Simulation summary

* InGa3Al2Sb6 [P2], B substituting for Ga (6-fold site), 1 in 12: PBEsol substitution energy 2.46 eV
* cubic molybdenum manganese arsenide (MoMnAs) [F-43m], (110)-oriented surface, film 11.9 angstroms in thickness: r2SCAN+rVV10 (remark: doubtful) largest spin moment on one atom 3.141 μB
* CuAu-type IrNb, Sb dopant on a Nb site, 1/16 substitution: r2SCAN-L density of states within about 0.4 eV of the Fermi level 0.779 states/eV per atom
* orthorhombic BaSSe [Cmcm], 2D form, 1L: HSE06+D3 electron affinity 2.99 eV
* tetragonal gallium arsenide (GaAs) [P42/mnm], (100)-oriented surface, film 6.9 angstroms in thickness: HSEsol computed smallest direct gap 1.666 eV; vs lab value: bulk GaAs (F-43m): band gap 1.42 eV (300 K, bulk)
* NiAs-type AlAs, Ta dopant on an Al site, 1/18 substitution: PET-OMat-S (machine-learned potential) substitution energy 0.00 eV
* (001) cubic Te surface [Pm-3m], film 6.5 angstroms in thickness: PBEsol computed band gap 0.00 eV; vs lab value: bulk Te (phase not stated): band gap 0.34 eV (4.2 K)
* strontium palladium antimonide (SrPdSb), (11-20)-oriented slab, approximately 9 Å thick, indexed in the unit cell of the ordered structure: r2SCAN density of states within about 0.2 eV of the Fermi level 0.668 states/eV per atom
* tetragonal gadolinium gold silicide (GdAu2Si2) [I4/mmm], (100)-oriented surface, film 4.2 angstroms in thickness: HSE06 work function 4.27 eV
* trigonal Ba3NbO9SrTa [P3m1]: r2SCAN+rVV10 formation energy -3.33 eV per atom
* (100) tetragonal intermetallic Sc4Ru3Fe surface [I4/mmm], film 4.5 angstroms in thickness: HSE06 computed band gap 0.00 eV
* monoclinic magnesium mercury telluride (MgHgTe2) [C2/c]: PBEsol+D3(BJ) computed widest gap near the Fermi level 1.464 eV, computed gap between filled and empty levels 1.464 eV